monoclinic Y4ZrTiZn6 intermetallic [C2/m] was studied in DFT (r2SCAN) (remark: doubtful: two programs disagree under PBEsol), where its magnetic moment equals 0.02 μ_B/atom.

Ge2Si3 [Imma] was studied in PET-OMAD-S (machine-learned potential) (remark: without LO-TO splitting), where its top zone-centre optical mode equals 477 1/cm.

Within DFT (PBEsol), orthorhombic SrYPt2 intermetallic [Amm2] (with the lattice vectors of CaYPt2) is found to have an electronic DOS in a window of about ±0.2 eV centered on the Fermi energy of 0.485 states/eV per atom, a mean Fermi velocity ⟨vF⟩ of 4.955 10⁵ m/s, an orientationally averaged unscreened plasma frequency of 4.191 eV and a ρ0λ averaged over transport directions of 16.84 10⁻¹⁶ Ω m².

Within PET-OMAD-S (machine-learned potential), monoclinic ordered Ta0.5Nb0.5Pt [C2/m] is found to have a V/N of 15.9 Å³/atom.